Computed values

When an O atom (bonded to 2 In, 1 Ga and 1 Zn at 1.89 to 2.24 Å) in amorphous InGaZnO4 (cooled at 3 K/ps) (defect-free, quenched sample 8) is calculated with HSE06 on r2SCAN geometries (remark: such values missed their lab check; a learned potential made the glass), the NQCC C_Q for ¹⁷O is -2.07 MHz.